With r2SCAN+D3(BJ), we obtain for Ge3S2Se4 [P-3m1, trigonal] an E_f of -0.22 eV per atom.